Calculated properties

Calculations on a zinc dopant on a gallium site (ZnGa) in monoclinic Ga2O3 (4-fold O-coordinated Ga site, mean distance 1.84 Å, total magnetic moment 1 μB for q = 0 and 0 μB for q = -1, metastable configuration for q = -1) with r²SCAN (remark: the host also self-traps holes; from an extrapolated curve; such barriers missed their lab check, and real ones can be far lower) yield a classical capture barrier from the configuration-coordinate curves (hole capture at charge -1) of 0.00 eV and a Marcus capture barrier (hole capture at charge -1) of 0.01 eV. With binary-encounter-Bethe (BEB) theory on G0W0 levels//ωB97X-D3(BJ), we obtain for gaseous Ru(CO)4(SMe2) (name: tetracarbonyl(dimethyl sulfide)ruthenium) (remark: not checked against measurements) a peak total electron-impact ionization cross section of 28.3 Å² and an electron energy at the peak of the ionization cross section of 81 eV. With r2SCAN+rVV10 with HSE06 band edges, we obtain for Mo on Al's site in GaAlSb2 (P-4m2) (an ordered alloy, in the growth that favours it most, with chemical potentials relative to the elements of -0.18 eV for Mo and -0.48 eV for Al) (remark: not checked against measurements) a formation energy with Fermi level at valence band top (charge +1) of 2.18 eV, a formation energy with Fermi level at valence band top (charge 0) of 2.86 eV, a formation energy with Fermi level at valence band top (charge -1) of 3.82 eV and a formation energy with Fermi level in mid gap of 2.73 eV. With r2SCAN+rVV10, we obtain for a Si dangling bond back-bonded to two C and one O near the SiO2/3C-SiC(001) interface (0.8 Å into the 3C-SiC from interface 1, total charge 0, reaction: Si• + H2 → Si-H + H) (remark: one path at one site in one model; the reactants have a lower arrangement; the products have a lower arrangement; the same calculation in HSE06 missed its lab check) a reaction energy (final less initial state) of 0.68 eV. Calculations on Ca on Ga's site next to Si on Ga's site in wurtzite GaN (P63mc) (in its lowest form at each charge) with HSE06 (remark: not checked against measurements) yield a relaxation volume (charge 0) of 5.2 Å³, a slope of the formation energy with tensile biaxial strain in the (001) plane (charge 0) of -153 meV/%, a slope of the formation energy with tensile strain under uniaxial stress along [100] (charge 0, minimum over orientations) of -79 meV/% and a slope of the formation energy with tensile strain under uniaxial stress along [100] (charge 0, maximum over orientations) of -39 meV/%. With r2SCAN on HSE06 geometries, we obtain for an osmium dopant on a gallium site (OsGa) in zinc blende GaAs (F-43m, no. 216) (charge 0, spin 1/2, about C3v symmetry, nucleus: As with 4 Ga at 2.45 Å, 6.12 Å from the atom with the most spin, mean of 3 alike) (remark: sensitive to the k-mesh) a net spin on the atom (in its Voronoi cell) of 0.009 electrons. Calculations on an O atom (neighbours Ga at 1.84 Å (which has 4 O), In at 2.20 Å (6 O), In at 2.21 Å (5 O)) in amorphous In-Ga-Zn oxide (In:Ga:Zn = 2:3:1) (defect-free, quenched sample 6, 1 eV broadening, energy scale calibrated to ZnO's measured peak) with r2SCAN with a full core hole (remark: not checked against measurements; a learned potential made the glass) yield a peak cross-section of the O K-edge absorption (1st of 4 peaks) of 1.26 Mb, a peak cross-section of the O K-edge absorption (2nd of 4 peaks) of 0.88 Mb, a peak cross-section of the O K-edge absorption (3rd of 4 peaks) of 0.52 Mb and a peak cross-section of the O K-edge absorption (4th of 4 peaks) of 0.38 Mb. With RPBE//r2SCAN+rVV10, we obtain for the removal of one surface atom as AlBr3(g) on AlN(0001) having three Al–NH2 and one Al–NH3 per four top-layer Al atoms, with 9.0 Al–NH2 per nm² then converted to Al–Br (cell area 1.00 nm²) (remark: not checked against measurements; a rebuilt layer, which a real surface needn't reach; an upper bound; the polar slab has an unscreened field) a removal energy (at the easiest site found, with any ligands taken from the surface) of -0.03 eV. Calculations on a Ni atom (bonded to 3 C, and to 4 Mo of the surface) of intact adsorbed NiCp2 on clean Mo(110) surface (surface concentration Γ = 0.89 nm⁻²) with PBEsol ΔSCF on r2SCAN+rVV10 geometries (remark: not checked against measurements; partly dissociated, with a bond stretched by over 18%; at best metastable, as a reacted form is lower; less sure for a transition metal in a compound) yield a core-level Ni 2p3/2 binding-energy shift (relative to Ni bonded to 4 C in gaseous Ni(CO)4, after adding the adsorbate-free surface's work function) of -4.27 eV. Calculations on an iridium dopant on an aluminum site (IrAl) in ScAl7N8 (Cm, no. 8) (chemically ordered alloy, 2a site, 4 N neighbors, mean bond length 1.91 Å) with HSE06 yield a distance from the Ir atom to its nearest neighbour, N (charge -4) of 2.15 Å and a displacement of the Ir atom from the lattice site (charge -4) of 0.68 Å. With HSE06 on r2SCAN+rVV10 geometries, we obtain for zirconium-doped, cation-deficient Al0.75Sc0.25N, hexagonal BN-like polymorph with planarity enforced, 6.25% dopant and 2.08% compensating vacancies on cation sites (lattice-matched in plane to wurtzite (0001), biaxially strained by -1%, one SQS supercell (Al32Sc12Zr3N48)) (remark: not checked against measurements) a highest filled level relative to the wurtzite film's (aligned at the anions) of 0.63 eV and a lowest empty level relative to the wurtzite film's (aligned at the anions) of -0.28 eV. With LAK ΔSCF on r2SCAN geometries, we obtain for a Ga atom (with a share of the trapped electrons; neighbours O at 1.86, 1.90 and 1.94 Å; nearest metal Ga at 2.49 Å; 3.08 Å from the defect) at interstitial H (charge -1; as a hydroxyl; nearest metals Ga at 2.5 Å, Zn at 2.6 Å, Zn at 2.8 Å, Zn at 2.8 Å and Ga at 3.1 Å) in amorphous Ga-Zn oxide (Ga:Zn = 1:1) (remark: not checked against measurements; a learned potential made the glass; metals trap two of the electrons; includes a lasting rearrangement of the glass; without the cell's charged background, about 0.2 eV higher per unit of positive charge) a core-level Ga 2p binding-energy shift (relative to its element's mean in the defect-free film) of -0.40 eV. With HSE06, we obtain for a fluorine–yttrium defect pair (FO–YHf) in o-HfO2 (Pca21, no. 29) (S = 1/2 center of charge +1 and roughly C1 symmetry, on the O site coordinated by 3 Hf at 2.10 Å on average) (remark: the electron may be partly the host's own) a net spin on all the F atoms of 0.00 electrons, a net spin on all the Hf atoms of -0.04 electrons, a net spin on all the O atoms of 1.04 electrons and a net spin on all the Y atoms of 0.00 electrons. Calculations on interstitial hydrogen near the interface of an Al2O3 layer on In-terminated InP(001) (4.4 Å into the amorphous Al2O3 from interface 1, the upper cation-terminated (001) face of InP against Al2O3, bonded to 1 O at charge +1, bonded to 2 Al at charge -1) with TASK (remark: one site in one model; one charge is only metastable; its depth differs with its charge; the same calculation in HSE06 missed its lab check) yield a transition level above valence band of InP (+1/0) of 4.20 eV and a transition level above valence band of InP (+1/-1) of 2.27 eV. With r2SCAN+rVV10, we obtain for the reaction Hf-O + NH3 → Hf-NH2 + H-O of one molecule with one Hf-O bond in amorphous-phase HfAl2O5 (one site picked for a low TS, d(Hf–O) = 3.89 Å, CN(attacked Hf) = 6 O, CN(leaving O) = 1 Al + 2 Hf, angles to the bond at O = 64°, 67°, 134°) (remark: barely checked against measurements; a learned potential made the glass; other bonds change too; probably about 0.2 eV too low, to judge by coupled cluster on molecules; the search is unsure in glasses with a metal; the attacked bond doesn't fully break; a higher saddle may lie on the way; counted from a lower form of the glass) a transition-state energy (relative to the free gas and the empty glass) of -0.13 eV. Calculations on a Ru atom (bonded to 10 C) of intact adsorbed Ru(EtCp)2 on pristine Cu2O(111) (surface concentration Γ = 0.81 nm⁻²) with PBEsol ΔSCF on r2SCAN+rVV10 geometries (remark: not checked against measurements; another termination may be more stable; the surface is metastable, as it has a lower form; less sure, as electrons probably drifted into a level that the hole pulls down; less sure for a transition metal in a compound) yield a core-level Ru 3d5/2 binding-energy shift (relative to Ru bonded to 10 C in gaseous Ru(EtCp)2) of 0.05 eV. With HISS, we obtain for S on O's site near the interface of amorphous HfO2 on monolayer MoS2 (6.0 Å into the amorphous HfO2 from interface 1, at a site bonded to 3 Hf) (remark: one site in one model; shallow levels aren't counted) a stable charge with the Fermi level at the VBM of monolayer MoS2 of 2 e and a stable charge with the Fermi level at the CBM of monolayer MoS2 of 0.00 e. With HSE06 ΔSCF on r2SCAN+rVV10 geometries, we obtain for a C atom (bonded to H, 2 C and O) of intact adsorbed iPrOH on bare Si0.5Ge0.5(100) slab with surface dimers buckled in a p(2 × 2) pattern (surface concentration Γ = 0.82 nm⁻²) (remark: not checked against measurements; one random arrangement of the alloy; less sure, as electrons probably drifted into a level that the hole pulls down) a core-level C 1s binding-energy shift (relative to C bonded to H, O and 2 C in gaseous iPrOH) of -0.06 eV. With r2SCAN+rVV10, we obtain for the band of the O-H stretch of OH bonded to Al (the higher in wavenumber of 2 such; one mode per cell) at the reacting site before the step O-H* + HfCl4 → O-HfCl3* + HCl on amorphous Al2O3 surface model (OH coverage = 7.2 nm⁻²) (simulation cell of 1.1 nm²) (remark: one small patch, and a learned potential made the glass; other bonds also changed, which the equation doesn't show) a mean length of the stretching bonds of 0.956 Å and a Cartesian force constant between the bond's two atoms (along the bond) of 52.2 eV/Å². Calculations on an O atom (bonded to 3 Ga; 3.67 Å from the defect) at interstitial H (charge +1; as a hydroxyl; nearest metals In at 2.4 Å, In at 2.4 Å, In at 3.0 Å, Ga at 3.1 Å and Ga at 3.1 Å) in amorphous In-Ga oxide (In:Ga = 2:1) with LAK on r2SCAN geometries (remark: such values missed their lab check; a learned potential made the glass) yield a quadrupole coupling C_Q of ¹⁷O of 4.65 MHz. With r²SCAN, we obtain for an O atom (bonded to 3 In and 1 Ga; 3.13 Å from the defect) at an O vacancy holding one H (charge +1; as H on metal; the missing O was bonded to 2 In and 1 Ga; nearest metals Ga at 1.7 Å, In at 2.2 Å, In at 2.3 Å, In at 3.6 Å and In at 3.7 Å) in amorphous indium-gallium oxide (1:1 In:Ga) (remark: such values missed their lab check; a learned potential made the glass) a quadrupole coupling C_Q of ¹⁷O of 1.34 MHz and a field-gradient asymmetry η of 0.73. Calculations on SiCl2_ads on rhodium (100) with detailed balance with unit sticking on RPBE//rev-vdW-DF2 (remark: the same calculation in rev-vdW-DF2 missed its lab check on binding energies; some starts fell apart, so it may be short-lived) yield a log10 of the desorption rate constant in s⁻¹ (200 °C) of -10.3, a log10 of the desorption rate constant in s⁻¹ (300 °C) of -5.6 and a log10 of the desorption rate constant in s⁻¹ (400 °C) of -2.3. With HSE06-D3(BJ)//r2SCAN+rVV10, we obtain for the reaction PH3(g) → PH2* + H* (dissociative adsorption; PH2 goes to the Al atom and H to the As atom) at two bonded surface atoms (bare Al and bare As) on clean GaAs(110) (1.35 nm² cell) (remark: r2SCAN+rVV10 missed its lab check on barriers) an activation barrier (from the adsorbed state) of 1.43 eV, a transition-state energy (relative to the separated reactants) of 0.27 eV and a reverse barrier of 1.17 eV. Calculations on SnS2 (P-3m1) (1T polytype, in tension along [10-10], other stresses relaxed) with r2SCAN+rVV10 yield a volume change (at 1% tensile strain) of 0.5 %, a volume change (at 2.5% tensile strain) of 1.1 %, a volume change (at 5% tensile strain) of 2.0 %, a volume change (at 7.5% tensile strain) of 2.9 %, a volume change (at 10% tensile strain) of 3.8 % and a volume change (at 12.5% tensile strain) of 4.9 %. With GGA-PBEsol, we obtain for the band of the rock of CH3 bonded to Si (mixed with the wag of SiH2 bonded to C and Si; 2 modes per cell) at the reacting site after the step SiH3CH3(g) → SiH2CH3* + H* (at the two atoms of one dimer (bare Si and bare Si)) on clean Si0.25Ge0.75(001)-2×1 (2.5 nm² cell) (remark: not checked against measurements; the product may have lower forms; rough, from few k-points) an infrared intensity (per cell, summed over both in-plane directions) of 210 km/mol. Calculations on a surface Co atom (bonded to 9 Co, and to 2 C of the adsorbate; 0.1 Å above the adsorbate-free surface's top heavy atom) beside intact adsorbed C2H4 on bare Co(0001) (coverage 1.19 per nm²) with r2SCAN+rVV10 yield a shortest bond length Co-Co of 2.44 Å, a longest bond length Co-Co of 2.49 Å and a bond length Co-C (to the adsorbate) of 2.06 Å. Calculations on a magnesium–vacancy defect pair (MgGa–VP) in zinc blende GaP (energetically preferred configuration in each charge state) with r²SCAN (remark: not checked against measurements) yield a lowest principal value of the elastic dipole (positive if it expands the crystal) (charge 0) of -4.9 eV, a middle principal value of the elastic dipole (positive if it expands the crystal) (charge 0) of -3.4 eV and a highest principal value of the elastic dipole (positive if it expands the crystal) (charge 0) of -3.4 eV. Calculations on Ga-site Cu with added H close to the a-SiO2/a-InGaZnO4 interface (in the amorphous InGaZnO4, 2.8 Å away from interface 1) with HISS (remark: one site in one model; includes a wider rearrangement of the stack; not checked against measurements) yield a binding energy (positive if bound) relative to a free H atom (charge -1 before and after) of 2.68 eV, a binding energy (positive if bound) relative to a free H atom (Fermi level at mid-gap of amorphous InGaZnO4) of 4.35 eV and a binding energy (positive if bound) relative to a free H atom (Fermi level at the CBM of amorphous InGaZnO4) of 2.60 eV. With PBE0-D3(BJ)//ωB97X-D3(BJ), we obtain for gaseous Ru(CO)4(PH3) (name: tetracarbonyl(phosphine)ruthenium) (remark: not checked against measurements) an adiabatic electron affinity (the anion is in loosely held pieces) of 0.81 eV and an anion vertical detachment energy (the anion is in loosely held pieces) of 2.48 eV. With PBE0-D3(BJ)/SMD//B3LYP-D4, we obtain for water attack on Si(OH)3-OH with Si–O bond rupture under aqueous conditions (extra explicit H2O: 6, medium: pure water, mechanism: associative) (remark: this method missed its lab check; in ωB97M-V/SMD it lies below a neighboring minimum, so is no barrier from that side) a Gibbs energy of the first transition state relative to the separated reactants (Si-O forms and H transfer, 25 °C) of 64.3 kJ/mol. With r2SCAN+rVV10, we obtain for a two-dimensional HfOBr2 monolayer with the NbOI2-type lattice (optimized after seeding polar displacements) (remark: not checked against measurements; it has no polar well; another form is lower than the polar one) a Hf-O distance (Hf with 6 neighbors) of 1.97 Å and a Hf-Br distance (Hf with 6 neighbors) of 2.69 Å. Calculations on iron on the aluminum sublattice at the Al-core 90° Shockley partial dislocation in AlAs (F-43m, no. 216) (Burgers vector 1/6⟨112⟩, line along ⟨110⟩, glide plane (111), core structure: glide set, with the double-period reconstruction, one defect per 16.1 Å of line) with r²SCAN (remark: this method missed its lab check in Si) yield a binding energy to the dislocation (positive if they attract, charge 0) of 0.57 eV.